HSE06 gives Ga₂SnTe₄ (space group C2/m) a formation energy of -0.25 eV/atom.